r2SCAN meta-GGA predicts that MgZr3Pd12 in P4/mmm has a calculated density of 10.33 g cm⁻³, a decomposition energy ΔEd (compound minus competing phases) of -5 meV/atom, an atomisation energy per atom of 5.02 eV per atom and an electronic density of states at the Fermi level N(EF) of 0.27 per eV per atom. r²SCAN+rVV10 predicts that Ca₃Ga₂P₄ in C2/c, No. 15 has a calculated density of 3.21 g cm⁻³, a decomposition energy ΔEd (compound minus competing phases) of -2 meV/atom and an atomisation energy per atom of 4.04 eV per atom. Measurements on Ca3Ga2P4 (C2/c) find a density of 3.174 g/cm³ (monoclinic, single crystal, 200 K, X-ray density). r2SCAN meta-GGA predicts that Ti₂Ta₂In in I4/mmm, No. 139 has a calculated density of 10.44 g cm⁻³, a decomposition energy ΔEd (compound minus competing phases) of -2 meV/atom, an atomisation energy per atom of 5.69 eV per atom and an electronic density of states at the Fermi level N(EF) of 0.91 per eV per atom. r²SCAN+U predicts that Mn₂V₃O₈ in P4₃32, No. 212 has a calculated density of 4.28 g cm⁻³ and a decomposition energy ΔEd (compound minus competing phases) of 38 meV/atom. r²SCAN+rVV10 gives struvite-type TlMgPO₄·6H₂O a calculated density of 3.12 g cm⁻³, a decomposition energy ΔEd (compound minus competing phases) of -4 meV/atom and an atomisation energy per atom of 4.04 eV per atom. r2SCAN meta-GGA gives Cr5B3 in I4/mcm a calculated density of 6.73 g cm⁻³, a decomposition energy ΔEd (compound minus competing phases) of 39 meV/atom, an atomisation energy per atom of 4.78 eV per atom and an electronic density of states at the Fermi level N(EF) of 0.70 per eV per atom. r²SCAN+rVV10 gives BaSbTe₃ in P2₁2₁2₁, No. 19 a calculated density of 6.00 g cm⁻³, a decomposition energy ΔEd (compound minus competing phases) of -21 meV/atom and an atomisation energy per atom of 3.44 eV per atom. r²SCAN+rVV10 predicts that Sr₃(BO₃)P in P6₃/mmc, No. 194 has a calculated density of 3.88 g cm⁻³, a decomposition energy ΔEd (compound minus competing phases) of -41 meV/atom and an atomisation energy per atom of 5.64 eV per atom. r2SCAN meta-GGA gives B2 NiAl a calculated density of 6.08 g cm⁻³, a decomposition energy ΔEd (compound minus competing phases) of -56 meV/atom, an atomisation energy per atom of 4.79 eV per atom and an electronic density of states at the Fermi level N(EF) of 0.40 per eV per atom. Experiment gives it a density of 5.86 g/cm³. r2SCAN meta-GGA predicts that spinel CdFe2O4 in Fd-3m has a calculated density of 5.79 g cm⁻³, a decomposition energy ΔEd (compound minus competing phases) of 46 meV/atom and an atomisation energy per atom of 4.63 eV per atom. Experiment gives CdFe2O4 (Fd-3m) a density of 5.898 g/cm³ (cubic spinel, ceramic, 298 K, X-ray density). r2SCAN meta-GGA predicts that ScMoB₄ in Pmma, No. 51 has a calculated density of 5.54 g cm⁻³, a decomposition energy ΔEd (compound minus competing phases) of 74 meV/atom, an atomisation energy per atom of 6.44 eV per atom and an electronic density of states at the Fermi level N(EF) of 0.25 per eV per atom. r²SCAN+rVV10 predicts that Rb₄Hf₃S₁₄ in C2/c, No. 15 has a calculated density of 4.02 g cm⁻³, a decomposition energy ΔEd (compound minus competing phases) of -11 meV/atom and an atomisation energy per atom of 4.46 eV per atom. r2SCAN meta-GGA gives BaNi5Ge3 in Cmcm a calculated density of 7.71 g cm⁻³, a decomposition energy ΔEd (compound minus competing phases) of 3 meV/atom, an atomisation energy per atom of 4.50 eV per atom and an electronic density of states at the Fermi level N(EF) of 0.50 per eV per atom. r2SCAN meta-GGA gives MgIr₂Si₂ in I4/mmm, No. 139 a calculated density of 9.81 g cm⁻³, a decomposition energy ΔEd (compound minus competing phases) of 48 meV/atom, an atomisation energy per atom of 5.76 eV per atom and an electronic density of states at the Fermi level N(EF) of 0.26 per eV per atom. r2SCAN meta-GGA gives cubic perovskite SrMoO₃ a calculated density of 6.07 g cm⁻³, a decomposition energy ΔEd (compound minus competing phases) of -7 meV/atom, an atomisation energy per atom of 5.83 eV per atom and an electronic density of states at the Fermi level N(EF) of 0.28 per eV per atom. Measurements on SrMoO3 (Pm-3m) find a density of 6.127 g/cm³ (cubic perovskite, theoretical density). r2SCAN meta-GGA gives Y₄Ga₄O₁₁ in P1, No. 1 a calculated density of 6.06 g cm⁻³, a decomposition energy ΔEd (compound minus competing phases) of 144 meV/atom and an atomisation energy per atom of 5.96 eV per atom.